Computed values

At the optPBE-vdW level, a neutral Rh vacancy (V_Rh) in BaRhAl6 intermetallic in No. 123 (32-atom cell, from the pure elements) shows an E_f of 3.10 eV.
At the DFT (PBEsol) level, Zr-site Hf (Hf_Zr) (12-fold site) in Zr3Ni4Si4 (zirconium nickel silicide) in No. 71 (1 in 9) shows a ΔE_sub of 0.09 eV.
At the PBEsol+SOC level, Ti3RhCo4Ir4 intermetallic in No. 10 shows a N(E) within ~0.4 eV of EF of 1.114 states/eV per atom, a maximum spin magnetic moment on a single atom of 0.606 μ_B and a max. abs. orbital moment on a single atom of 0.041 μ_B.
At the hybrid DFT (HSE06) level, Li2B2S5 in No. 63 shows a theoretical widest DOS gap near the Fermi level EF of 3.354 eV and a theoretical occupied-unoccupied gap of 3.354 eV.
According to HSE06+D3, a nanosheet of SnI2O6F2 in No. 4 (2 layers) (remark: doubtful) has an ionization potential of 8.03 eV.
At the DFT (LDA) level, a neutral Ge vacancy (V_Ge) in Y2NiGe3 (yttrium nickel germanide) in No. 191 (24-atom cell) shows a N(E) within ~0.4 eV of EF of 0.486 states/eV per atom.
At the mBEEF level, MnRh2Pd6 intermetallic in No. 12 (remark: not the ground state; doubtful: it includes the strain energy of another functional's geometry) shows a formation energy per atom of -0.10 eV/atom.
At the DFT (PBEsol) level, the (1 1 0) surface of NpTe (neptunium telluride) in No. 225 (4.3 Å film) shows a work function Φ of 3.60 eV.
At the r2SCAN+D3(BJ)-ATM level, Sc3NO3 in No. 11 shows an atomic volume of 11.4 Å^3/atom.
According to hybrid DFT (HSE06), Sc6AlN7 in C2/m has a min. internuclear distance of 2.136 Å.
At the r2SCAN+D3(BJ) level, a nanosheet of In2Ga2SSe3 in No. 6 (1 layer) shows a CBM effective mass of 0.23 mₑ.
At the DFT (PBEsol) level, vanadium-site Ti (Ti_V) in V2MoMn intermetallic in No. 225 (25% Ti) shows a N(E) within ~0.4 eV of EF of 0.797 states/eV per atom.
According to DFT (r2SCAN), a neutral Ag vacancy (V_Ag) (site 2 of 3) in LaAg6Al6 intermetallic in No. 12 (26-atom cell) has a N(E) within ~0.4 eV of EF of 0.322 states/eV per atom.
At the DFT (PBEsol) level, the Ba2MgAsSb (1 0 0) surface in No. 36 (7.1 Å film) shows a surface energy σ of 0.79 J m-2.
At the OFR2 level, a (100) film of CaAuGa (about 8 Å thick (on the ordered crystal's own axes), with Sr for the outermost Ca) shows a N(E) within ~0.2 eV of EF of 0.593 states/eV per atom.
At the HSE12s level, the (1 1 0) surface of HfZr3VN5 (hafnium zirconium vanadium nitride) in No. 107 (4.5 Å film) (remark: not the ground state) shows a maximum spin magnetic moment on a single atom of 2.151 μ_B.